{"compound": "Ag1 Fe1 O4", "space_group": "I-4, no. 82", "system": "constrained to the RuAgO4 lattice", "method": "PBEsol", "remark": "doubtful", "mean distance from the Fe site to its 4 nearest neighbours [Å]": 1.637}